DFT results

PET-OMat-S (machine-learned potential) predicts that Nb4BPTe2 (P-3m1) (+0.75% (0001) biaxial strain) has a strain energy per atom of 1.439 meV atom⁻¹ and a mean biaxial stress (tension positive) of 1.716 GPa.
r²SCAN predicts that HfRhGe (P-62m) (+2.25% (0001) biaxial strain) (remark: doubtful) has a strain energy per atom of 10.35 meV atom⁻¹.
LDA predicts that zinc blende gallium antimonide (+0.8% (110) biaxial strain) has a strain energy per atom of 1.139 meV atom⁻¹ and a mean biaxial stress (tension positive) of 0.849 GPa.
MACE-MPA-0+D3(BJ) (machine-learned potential) predicts that SrSnO3 (Imma) (-1.5% biaxial strain in the (001) plane) has a strain energy per atom of 5.078 meV atom⁻¹ and a mean biaxial stress (tension positive) of -4.128 GPa.